Compound	Symmetry	System	Method	Result
FeMoPAs	P3m1	-	DFT-r2SCAN	density of states at the Fermi level 0.608 states/eV per atom; mean Fermi velocity 2.964 10⁵ m/s
rock-salt scandium bismuthide	Fm3̄m	-	r2SCAN+SOC	density of states at the Fermi level 0.186 states/eV per atom; mean Fermi velocity 6.154 10⁵ m/s
Au₄PbSnP₄	Amm2	-	DFT-r2SCAN	density of states at the Fermi level 0.319 states/eV per atom
Ga₂NP	P3m1	ε_biax = +3% in the (0001) plane, all other strains zero	r2SCAN+rVV10	density of states at the Fermi level 0.069 states/eV per atom